Simulation summary

Compound & Space group & System & Method & Remark & Result \\
\hline
akimotoite (MgSiO$_3$) & - & Cr atom occupying a Mg lattice site (Cr$_{\mathrm{Mg}}$), 1-in-8 replacement & PBEsol+DMFT & - & largest local d moment surviving at long times in the paramagnet 3.889 Bohr magnetons; max. instantaneous d moment 3.930 Bohr magnetons \\
SrCo2Sb2 & I4/mmm & - & PBEsol+DMFT & - & largest local d moment surviving at long times in the paramagnet 0.513 Bohr magnetons; max. instantaneous d moment 1.434 Bohr magnetons; quasiparticle mass renormalisation 1.865 \\
W-Co compound WCo$_3$ & Pmmn & (100) facet, 6.1 Å slab & PBEsol+DMFT & - & largest local d moment surviving at long times in the paramagnet 0.616 Bohr magnetons; max. instantaneous d moment 1.551 Bohr magnetons; quasiparticle mass renormalisation 1.839 \\
YNb$_2$Ge$_2$ (yttrium niobium germanide) & Fmmm & - & PBEsol+DMFT & - & largest local d moment surviving at long times in the paramagnet 0.067 Bohr magnetons; max. instantaneous d moment 1.713 Bohr magnetons; quasiparticle mass renormalisation 1.068 \\
BaMo$_2$F$_8$ (barium molybdenum fluoride) & Immm & (010) facet, 8.3 Å slab & PBEsol+DMFT & not the ground state & largest local d moment surviving at long times in the paramagnet 2.879 Bohr magnetons; max. instantaneous d moment 2.971 Bohr magnetons \\
Ti-Cr-Co compound TiCrCo$_2$ & P4/mmm & - & PBEsol+DMFT & - & largest local d moment surviving at long times in the paramagnet 3.038 Bohr magnetons; max. instantaneous d moment 3.405 Bohr magnetons \\
Rb2NaMnF6 & I4/mmm & (100) surface, 8.8 Å film & PBEsol+DMFT & - & largest local d moment surviving at long times in the paramagnet 3.919 Bohr magnetons; max. instantaneous d moment 3.970 Bohr magnetons \\
NiZnAs (nickel zinc arsenide) & F$\bar{4}$3m & neutral As monovacancy (V$_{\mathrm{As}}$), 24-site supercell & PBEsol+DMFT & - & largest local d moment surviving at long times in the paramagnet 0.063 Bohr magnetons; max. instantaneous d moment 0.949 Bohr magnetons \\
L12 TiCo$_3$ & Pm$\bar{3}$m & - & PBEsol+DMFT & - & largest local d moment surviving at long times in the paramagnet 0.309 Bohr magnetons; max. instantaneous d moment 1.459 Bohr magnetons \\
CoNiCu3Al5 & P4mm & neutral Al-on-Co antisite, 40-atom cell & PBEsol+DMFT & - & largest local d moment surviving at long times in the paramagnet 0.217 Bohr magnetons; max. instantaneous d moment 1.317 Bohr magnetons \\
Mg$_2$Fe$_3$P (magnesium iron phosphide) & R$\bar{3}$m & neutral P monovacancy (V$_{\mathrm{P}}$), 24-site supercell & PBEsol+DMFT & not the ground state & largest local d moment surviving at long times in the paramagnet 1.825 Bohr magnetons; max. instantaneous d moment 2.331 Bohr magnetons \\
Hf$_3$Zr$_6$Ti$_3$Fe$_2$Se$_4$ & P31m & - & PBEsol+DMFT & - & largest local d moment surviving at long times in the paramagnet 0.286 Bohr magnetons; max. instantaneous d moment 1.781 Bohr magnetons; quasiparticle mass renormalisation 1.168 \\
Rh-Ni-Zn compound RhNiZn$_2$ & Fm$\bar{3}$m & - & PBEsol+DMFT & - & largest local d moment surviving at long times in the paramagnet 0.069 Bohr magnetons; max. instantaneous d moment 1.013 Bohr magnetons; quasiparticle mass renormalisation 1.340 \\
MnPdS$_2$ (manganese palladium sulfide) & R$\bar{3}$m & (10$\bar{1}$0) facet, 3.6 Å slab & PBEsol+DMFT & - & largest local d moment surviving at long times in the paramagnet 3.164 Bohr magnetons; max. instantaneous d moment 3.409 Bohr magnetons \\
Mn-Au compound MnAu$_3$ & - & film with its surfaces parallel to the (100) planes, ~8 Å thick, outermost Au replaced by Ag & PBEsol+DMFT & - & largest local d moment surviving at long times in the paramagnet 3.954 Bohr magnetons; max. instantaneous d moment 4.008 Bohr magnetons \\
LaMnSbO$_6$ & P312 & - & PBEsol+DMFT & - & largest local d moment surviving at long times in the paramagnet 2.973 Bohr magnetons; max. instantaneous d moment 3.171 Bohr magnetons \\
CaLaFe$_2$O$_6$ (calcium lanthanum iron oxide) & R32 & - & PBEsol+DMFT & - & largest local d moment surviving at long times in the paramagnet 4.148 Bohr magnetons; max. instantaneous d moment 4.254 Bohr magnetons \\
Ta-Pd compound TaPd & P4/nmm & (110) facet, 4.6 Å slab & PBEsol+DMFT & - & largest local d moment surviving at long times in the paramagnet 0.025 Bohr magnetons; max. instantaneous d moment 0.803 Bohr magnetons; quasiparticle mass renormalisation 1.010 \\
ZnBi$_2$MnO$_6$ (zinc bismuth manganese oxide) & R3 & Hg atom occupying a Zn lattice site (Hg$_{\mathrm{Zn}}$), 1-in-4 replacement & PBEsol+DMFT & - & largest local d moment surviving at long times in the paramagnet 2.941 Bohr magnetons; max. instantaneous d moment 3.137 Bohr magnetons \\
Rh-Ni compound RhNi$_4$ & I4/mmm & - & PBEsol+DMFT & - & largest local d moment surviving at long times in the paramagnet 0.345 Bohr magnetons; max. instantaneous d moment 1.272 Bohr magnetons; quasiparticle mass renormalisation 2.101 \\
Nb2Pt9Al & P4/mmm & neutral Pt vacancy (site 3 of 4), 24-atom cell & PBEsol+DMFT & - & largest local d moment surviving at long times in the paramagnet 0.213 Bohr magnetons; max. instantaneous d moment 1.710 Bohr magnetons \\
SrNi$_4$O$_8$ (strontium nickel oxide) & R$\bar{3}$m & Pt atom occupying a Ni lattice site (Pt$_{\mathrm{Ni}}$) (site 1 of 2), 1-in-8 replacement & PBEsol+DMFT & - & largest local d moment surviving at long times in the paramagnet 1.762 Bohr magnetons; max. instantaneous d moment 1.834 Bohr magnetons \\
hexagonal delafossite ScCuO$_2$ & - & Cr atom occupying a Sc lattice site (Cr$_{\mathrm{Sc}}$), 25% Cr substitution & PBEsol+DMFT & - & largest local d moment surviving at long times in the paramagnet 2.971 Bohr magnetons; max. instantaneous d moment 3.101 Bohr magnetons \\
MnGaB (manganese gallium boride) & Cmmm & (110) facet, 8.3 Å slab & PBEsol+DMFT & - & largest local d moment surviving at long times in the paramagnet 2.466 Bohr magnetons; max. instantaneous d moment 2.905 Bohr magnetons \\